cubic VN(100)/orthorhombic Sr$_3$Sn$_2$O$_7$(100) interface; r2SCAN+rVV10; shortest distance across: 2.30 Å; interface dipole: 2.20 eV
YScO$_3$–AgTaO$_3$ heterointerface (substrate: LaAl$_{0.25}$Ga$_{0.75}$O$_3$(001)); a dielectric-dependent hybrid + SOC; hole barrier from the first layer into the second: -0.749 eV; calculated first layer's gap: 6.892 eV; calculated second layer's gap: 3.232 eV